Calculated properties

With r²SCAN, we obtain for orthorhombic Cr2Ru3Ir3 (space group Fmmm) (remark: doubtful) a D_calc of 14.95 g cm⁻³, an average nearest-neighbour interatomic distance of 2.678 Å, an a of 7.563 Å, a cell length b of 7.586 Å, a cell parameter along the c axis of 7.620 Å and an average distance between Ir and its 12 nearest neighbours of 2.683 Å.
Calculations on monoclinic SnPbF2Br2 (space group Pm) with rVV10 yield a D_calc of 5.455 g cm⁻³, an average nearest-neighbour interatomic distance of 2.541 Å, an average distance between Sn and its 3 nearest neighbours of 2.331 Å and an average distance between Pb and its 3 nearest neighbours of 2.474 Å.
Calculations on Sc2GaN3 (space group Immm) with GGA-PBEsol yield a D_calc of 5.226 g cm⁻³, an average nearest-neighbour interatomic distance of 2.169 Å, an a of 3.111 Å, a cell length b of 4.467 Å, a cell parameter along the c axis of 9.222 Å and an average distance from the Ga site to its 6 nearest neighbors of 2.182 Å.
Calculations on CaAl2Te4 (space group I422) with r²SCAN yield a D_calc of 4.465 g cm⁻³, an average nearest-neighbour interatomic distance of 2.749 Å, an a of 8.191 Å, a cell parameter along the c axis of 6.701 Å and an average distance from the Ca site to its 8 nearest neighbors of 3.456 Å.
Calculations on C15 NbCr2 with r²SCAN yield a D_calc of 7.914 g cm⁻³, an average nearest-neighbour interatomic distance of 2.585 Å, an a of 6.914 Å and an average distance from the Nb site to its 16 nearest neighbors of 2.898 Å. Experimentally, it has a density of 7.7 g/cm³ and a = 6.99 Å (MgCu2 type).
With GGA-PBEsol, we obtain for Ca2BiSb2 (space group Immm) a D_calc of 6.013 g cm⁻³, an average nearest-neighbour interatomic distance of 3.169 Å, an a of 4.351 Å, a cell length b of 7.640 Å, a cell parameter along the c axis of 8.851 Å and an average distance from the Ca site to its 8 nearest neighbors of 3.316 Å.
Calculations on orthorhombic TiW (space group Cmmm) with r²SCAN yield a D_calc of 12.02 g cm⁻³, an average nearest-neighbour interatomic distance of 2.738 Å, an a of 3.167 Å, a cell length b of 4.525 Å, a cell parameter along the c axis of 4.467 Å and an average distance from the Ti site to its 8 nearest neighbors of 2.750 Å.
Calculations on rhombohedral SrAu2Sn (space group R-3m) with r²SCAN yield a D_calc of 9.719 g cm⁻³, an average nearest-neighbour interatomic distance of 2.953 Å, an a of 4.726 Å, a cell parameter along the c axis of 15.91 Å and an average distance from the Sn site to its 6 nearest neighbors of 2.828 Å.
Calculations on monoclinic Cd4S3O (space group Cm) with GGA-PBEsol yield a D_calc of 5.207 g cm⁻³, an average nearest-neighbour interatomic distance of 2.365 Å, an a of 14.66 Å, a cell length b of 4.014 Å, a cell parameter along the c axis of 6.899 Å and an angle between the a and c axes of the conventional cell of 118.0 °.
With r²SCAN, we obtain for orthorhombic LaY3Co4 (space group Imm2) a D_calc of 6.213 g cm⁻³, an average nearest-neighbour interatomic distance of 2.569 Å, an a of 4.673 Å, a cell length b of 9.124 Å, a cell parameter along the c axis of 8.041 Å and an average distance between La and its 6 nearest neighbours of 2.948 Å.
Calculations on trigonal ReNiPdSe6 (space group P312) with r2SCAN+rVV10 yield a D_calc of 7.730 g cm⁻³, an average nearest-neighbour interatomic distance of 2.445 Å, an a of 6.268 Å, a cell parameter along the c axis of 5.210 Å and an average distance from the Re site to its 6 nearest neighbors of 2.473 Å.
Calculations on cubic ZrNbMoRu (space group F-43m) with r²SCAN yield a D_calc of 9.360 g cm⁻³, an average nearest-neighbour interatomic distance of 2.800 Å, an a of 6.467 Å and an average distance from the Ru site to its 8 nearest neighbors of 2.800 Å.